Computed values

Compound	Space group	System	Theory	ΔEf [eV/atom]
rhombohedral cobalt hexafluorozirconate	-	-	r2SCAN	-3.35
SrPb3Mn4O4(BO3)4	Pm	-	r²SCAN+U	-2.28
ScAsO3	R3m	-	r²SCAN+rVV10	-2.57
Ge	P63/mcm	-	PBE	0.24
K2FeGeTe4	I-42m	-	r2SCAN	-0.59
BiAuSe2	C2/m	spin polarisation off	r²SCAN+rVV10	-0.14
Li2BaCdS3	P63mc	-	r²SCAN+rVV10	-1.50
RbNiWCl6	Pmma	-	r²SCAN+U+rVV10	-1.28
SiClF3 (chlorotrifluorosilane)	R3m	-	r2SCAN	-2.88
Na2LaSiO4F	I4/mcm	-	r2SCAN	-3.11
Rb2CuZn3Sb4	P42/mcm	-	r²SCAN+rVV10	-0.28
Mn2FeO4	I41/amd	-	r2SCAN	-1.94